Calculated properties

rev-vdW-DF2 run on CH₃C(CH₂)OH adsorbed on the Rh(111) surface finished: minimum bond length from adsorbed-species carbon to surface rhodium = 2.11 Å, minimum bond length from adsorbed-species oxygen to surface rhodium = 2.25 Å, longest carbon-carbon bond length in the adsorbate = 1.51 Å, d(C–O) in the adsorbate = 1.46 Å